DFT results

At the DFT (PBEsol) level, Rb2S (rubidium sulfide) (Pnma, orthorhombic) shows a formation energy of -1.0 eV per atom. When Rb2S (Fm-3m) is measured, the formation enthalpy is -361 kJ/mol (298 K).

At the PET-MAD-S 1.6+D3(BJ) (machine-learned potential) level, Zn7S4Se3 (R3m, rhombohedral) shows a formation energy of -1.0 eV per atom.

According to r2SCAN+D3(BJ), WSTe (R3m, rhombohedral) has a formation energy of -0.5 eV per atom.

According to rev-vdW-DF2, Cs2GeSnBr2Cl4 (I4/mmm, tetragonal) has a formation energy of -1.5 eV per atom.

According to DFT (PBE), LaY3O6 (R32, rhombohedral) (ordered, space group R3, 38% unlike pairs) (remark: doubtful: it includes the strain energy of another functional's geometry) has a formation energy of -3.5 eV per atom.

At the DFT (PBEsol) level, Cd5ZnO6 (Amm2) shows a formation energy of -1.1 eV per atom.

At the PBE+U level, KMnGeO4 (P21, monoclinic) shows a formation energy of -2.0 eV per atom.

At the r2SCAN meta-GGA level, Ca2TiSnO6 (Pmm2, orthorhombic) (remark: doubtful: it includes the strain energy of another functional's geometry) shows a formation energy of -2.9 eV per atom.

According to DFT (PBE), C15 CaIr2 (Fd-3m, cubic) has a formation energy of -0.5 eV per atom.

According to DFT (PBEsol), NaBiHf2O6 (P4/mmm, tetragonal) (remark: doubtful) has a formation energy of -2.7 eV per atom.

According to DFT (PBE), Cs2CdSe2O6 (R-3m, rhombohedral) has a formation energy of -1.3 eV per atom.

At the r2SCAN+rVV10 level, AsSbSeTe2 (R3m, rhombohedral) (remark: doubtful: it includes the strain energy of another functional's geometry) shows a formation energy of -0.1 eV per atom.

At the DFT (PBEsol) level, TiWN (Cmmm, orthorhombic) (remark: doubtful: it includes the strain energy of another functional's geometry) shows a formation energy of -0.9 eV per atom.

At the rev-vdW-DF2 level, HfSnS2Se2 (P3m1) shows a formation energy of -1.0 eV per atom.

According to r2SCAN meta-GGA, CrMoN2 (P-3m1, trigonal) (remark: doubtful) has a formation energy of -0.5 eV per atom.

At the DFT (PBE) level, Ge3Si (P63mc) shows a formation energy of 0.0 eV per atom.

At the r2SCAN+rVV10 level, AlGaO3 (Pnma, orthorhombic) shows a formation energy of -2.6 eV per atom.

At the DFT (PBEsol) level, LiNbO2 (P3m1) shows a formation energy of -2.3 eV per atom.

At the MACE-MPA-0 (machine-learned potential) level, CaCuO2 (P4/mmm, tetragonal) shows a formation energy of -1.9 eV per atom.

At the PET-MAD-S 1.6 (machine-learned potential) level, InSbSeTe2 (Imm2, orthorhombic) shows a formation energy of -0.1 eV per atom.

At the MACE-MPA-0 (machine-learned potential) level, GeSe (germanium selenide) (P63mc, hexagonal) (remark: doubtful: it includes the strain energy of another functional's geometry) shows a formation energy of -0.1 eV per atom. When GeSe (Pnma) is measured, the formation enthalpy is -50.3 kJ/mol (298.15 K).

At the DFT (PBE) level, LaScAl2O6 (R32, rhombohedral) shows a formation energy of -3.2 eV per atom.

At the DFT (PBEsol) level, NbSi6C7 (R3m, rhombohedral) (remark: doubtful: it includes the strain energy of another functional's geometry) shows a formation energy of -0.1 eV per atom.

According to DFT (PBE), an isolated sheet of CdO (cadmium oxide) has a formation energy of -0.7 eV per atom.